{"compound": "BaCuAgO2", "space_group": "C2/c", "method": "optB86b-vdW", "remark": "doubtful: it includes the strain energy of another functional's geometry", "formation energy referenced to the I41/amd phases of BaCu2O2 and BaAg2O2 [meV atom⁻¹]": -9.045}